We ran HSE on a Ba–vacancy defect pair (Ba(Hf)–v(O)) in monoclinic hafnium dioxide (P21/c) (charge -1, spin 1/2, on the O site with 3 Hf at a mean 2.08 Å, about C1 symmetry, nucleus: O with 3 Hf at 2.06 to 2.17 Å, 3.71 Å from the atom with the most spin) and found that its isotropic ¹⁷O hyperfine constant A_iso is -7.61 MHz, its A_dip(¹⁷O) (A∥ = A_iso + 2A_dip) is -1.28 MHz, its nuclear quadrupole coupling constant of ¹⁷O is 1.79 MHz, its electric field gradient asymmetry parameter is 0.47, its Voronoi spin population of the atom is 0.035 electrons and its s-orbital spin population in the atom's PAW sphere is 0.001 electrons.